| Formula | Theory | ΔEv (first layer relative to the second layer) [eV] | Calculated energy gap of the first layer [eV] | Calculated energy gap of the second layer [eV] |
|---|---|---|---|---|
| La0.5Y0.5InO3/PbHf0.75Ti0.25O3, pseudomorphic on La0.5Y0.5InO3(001) | a dielectric-dependent hybrid + spin-orbit coupling | -0.600 | 4.759 | 3.253 |
| SrGeO3/LaAl0.25Ga0.75O3, pseudomorphic on SrGeO3(001) | a dielectric-dependent hybrid + spin-orbit coupling | -0.133 | 2.571 | 5.509 |